Simulation summary

V(C4O4)(OH)·3H2O [P-1] by r²SCAN+U+rVV10 shifted to the HSE06 gap -> direct absorption onset at α = 1 μm⁻¹ 3.04 eV, calculated blueshift of the absorption onset from the bandgap 0.00 eV, direct absorption onset at α = 10 μm⁻¹ 3.89 eV, linear absorption coefficient (direct transitions, 589 nm) 0.00 per μm, theoretical maximum power conversion efficiency of a 0.5 μm thick solar cell from direct absorption 3.0 %
triclinic C$_{15}$H$_{16}$O$_{5}$ [#2] by r²SCAN+rVV10 shifted to the HSE06 gap -> direct absorption onset at α = 1 μm⁻¹ 3.51 eV, calculated blueshift of the absorption onset from the bandgap 0.03 eV, direct absorption onset at α = 10 μm⁻¹ 3.53 eV, linear absorption coefficient (direct transitions, 589 nm) 0.00 per μm, theoretical maximum power conversion efficiency of a 0.5 μm thick solar cell from direct absorption 1.0 %